DFT results

compound	symmetry	case	method	remark	WF [eV]
(11-20)-oriented RuRhCoAl surface	P3m1	film thickness 4.1 Å	PBEsol	-	4.32
YMnC2	P63/mmc	(11-20) surface, 6.7 Å film	r2SCAN	doubtful	2.70
(101)-oriented Rh2NiAl3 surface	P4/mmm	film thickness 11.2 Å	OFR2	-	3.94
(10-10)-oriented NiCu2Zn3 surface	P-3m1	film thickness 10.6 Å	BEEF-vdW	-	4.59
Y2Zn6Ge3	P-62m	(10-10) surface, 6.5 Å film	HSE06	-	3.68
MnFeAl2	-	(110) thin film, about 8 Å thick, with vanadium in place of the outermost aluminum	r2SCAN	doubtful	4.67
La2CoSi	R3m	(11-20) surface, 10.1 Å film	HISS	-	2.92
TiNbSb	P4/nmm	(001) surface, 17.6 Å film	HSE06	-	3.77
(110)-oriented PdAu8 surface	I4/mmm	film thickness 12.2 Å	WC	-	5.09
(100)-oriented BaMnRhP2 surface	I-4m2	film thickness 7.8 Å	WC	-	3.88
(110)-oriented La5Cu4Zn surface	P4/mmm	film thickness 5.1 Å	HSEsol	-	2.68
La2Mo2C3	C2/m	(010) surface, 8.6 Å film	vdW-DF-cx	-	2.41
(101)-oriented RhNi2Zn3 surface	P4/mmm	film thickness 5.5 Å	AM05	-	4.20
Ba2Y2Bi2S	I4/mmm	(100) surface, 12.9 Å film	PBEsol	-	2.71
Ru3PtGeSi3	-	(110) thin film, about 11 Å thick, with lead in place of the outermost silicon	LDA	-	4.18
(101)-oriented Hf4CuGa surface	P4/mcc	film thickness 6.1 Å	r2SCAN	-	3.75
LuAu4	I4/m	(101) surface, 10.5 Å film	BEEF-vdW	-	4.97
(010)-oriented Y2ZnSn surface	P21/m	film thickness 8.4 Å	LDA	-	3.48
(11-20)-oriented SrPtGa surface	P-6m2	film thickness 6.5 Å	PBEsol	-	3.33
La3In2Ge	-	(10-10) film, about 9 Å thick (on the ordered crystal's own axes)	PBEsol	-	3.13
(010)-oriented Y2NiGe surface	P21/m	film thickness 8.2 Å	PBEsol	-	3.33
Sc5Ru4In	P4/mmm	(101) surface, 9.4 Å film	HISS	-	3.61
(010)-oriented Co5NiGa6 surface	Cmmm	film thickness 18.1 Å	HSE06	doubtful	4.52
(010)-oriented Fe2Pd6Cu surface	Fmmm	film thickness 10.9 Å	PBEsol	-	4.97